Calculated properties

rev-vdW-DF2 with HSE06 band edges run on cubic SrTiO3 (space group Pm-3m), interstitial Mn, with the pure elements as reservoirs (remark: a lower state may be missing; not checked against measurements) finished: defect formation enthalpy with the Fermi energy at midgap = 0.72 eV, defect charge state q (E_F at midgap) = 3 e
rev-vdW-DF2 run on the reaction CH3C(CH3)NCCH2* → CH3CCH3* + CH2CN* on Ni/Si-terminated NiSi(010) (axes b < a < c) (remark: this method missed its lab check) finished: barrier height from the adsorbed reactant to the transition state = 1.22 eV